Computed values

1. Ba₅V₅O₁₄ (P3̄m1), Br-for-O substitution (Br_{O}) (2-fold site), 1 in 14: r2SCAN+D3(BJ)-ATM (remark: doubtful: the run may have ended in a false, metastable or unconverged electronic or spin state) density of states N(E) averaged over approximately EF ± 0.4 eV 0.268 states/eV per atom, spin polarisation of the electronic states near the Fermi level 95.28 %
2. La₄Te₇ (Cmm2), neutral Te monovacancy (V_{Te}) (5-fold site), 33-atom cell: DFT-LDA density of states N(E) averaged over approximately EF ± 0.4 eV 0.270 states/eV per atom
3. L12 TiAl3 (Pm-3m), Pb substituting for Ti, 25% Pb: HSE06 hybrid DFT density of states N(E) averaged over approximately EF ± 0.4 eV 0.376 states/eV per atom
4. Cu3Au-type PtNi₃, Au-for-Ni substitution (Au_{Ni}), 1 in 24: DFT (PBEsol) density of states N(E) averaged over approximately EF ± 0.4 eV 1.505 states/eV per atom, spin polarisation of the electronic states near the Fermi level -49.17 %, M_tot per cell 17.49 Bohr magnetons, max. atomic spin moment ms 0.703 Bohr magnetons